Cu₄SnAs₁₀ (R3m), Hg incorporated on the Cu sublattice (4-fold site), 1/8 substitution by PET-OMAD-S (machine-learned potential) → substitution energy E_sub 0.96 eV
(010) Ba₂LaTaO₆ surface (C2/m), 12.1 Å thin film by GGA-PBE → calculated VBM–CBM gap 2.72 eV
perovskite KMgF₃, neutral Mg monovacancy, supercell size: 40 atoms by r2SCAN meta-GGA → cell spin magnetic moment 2 Bohr magnetons, largest single-site spin moment (m_max) 0.224 Bohr magnetons
(010) TiSi surface (Cmmm), 12.3 Å thin film by r2SCAN meta-GGA → electron work function 3.57 eV
(112̄0) ScIn₃C₃ surface (P6̄m2), 9.5 Å thin film by PET-OMat-S (machine-learned potential) → surface energy 0.23 J/m^2
(100) ordered Hf₀.₅Ti₀.₅O₂ surface (C2), 7.3 Å thin film by HSE06 hybrid DFT → calculated VBM–CBM gap 4.76 eV; vs measured: Hf0.5Ti0.5O2 (orthorhombic, Pbcn): optical gap 3.42 eV (film, annealed, indirect allowed transition, XPS Hf:Ti 0.38:0.62, optical absorption)
(112̄0) ordered GaP₀.₅As₀.₅ surface (P3m1), 4.0 Å thin film by GGA-PBE → ionization potential 5.62 eV
CaCdSn (P31m) by DFT-LDA → lattice parameter a 7.446 Å, lattice parameter c 4.550 Å
(100) HfGeO₄ surface (Cmmm), 9.8 Å thin film by optB88-vdW → ionization potential 7.89 eV
BaH2 (Pnma), (010) surface, 4.1 Å film by PBE0 → calculated direct band gap 4.189 eV
Ge2WCrTe6 (R3) by PBE+D3(BJ) (remark: doubtful) → magnetic moment 0.48 μB/atom
Ti₂NbN₃ (P3̄m1), O incorporated on the N sublattice (next to 6 Ti), 1/12 substitution by GGA-PBE → DOS within ~0.4 eV of E_F 0.444 states/eV per atom